Simulation summary

Crystal & Case & Functional & Remark & Result \\
\hline
CuInP2Se6 monolayer isostructural with monolayer CuInP2S6 & at +2% biaxial strain, in a form with the mobile ion in the middle plane, moved towards the other metal, on the polar form's lattice & DFT (LDA) & not checked against measurements & energy relative to the polar phase 71.53 meV per 10-atom cell \\
CuSbP2Se6 monolayer isostructural with monolayer CuInP2S6 & lowest form kept from a search in a 1×2 cell, on the polar form's lattice, space group P21 & r2SCAN+rVV10 & not checked against measurements; only roughly relaxed, and may have returned to the polar or another known form & energy relative to the polar phase -73 meV per 10-atom cell; unsigned electrostatic potential step across it 0.00 V; vertical centre-to-centre distance between the highest and lowest atoms 3.96 Å \\
a CuInP2S6-type monolayer of AgScP2S6 & in a form with no polar shift, on the polar form's lattice & DFT (LDA) & not checked against measurements; it has no polar well & energy relative to the polar phase 0.0 meV per 10-atom cell \\
a CuInP2S6-type monolayer of CuScP2Se6 & in a form with no polar shift, on its own relaxed lattice & DFT-PBEsol & not checked against measurements & energy relative to the polar phase -6.48 meV per 10-atom cell \\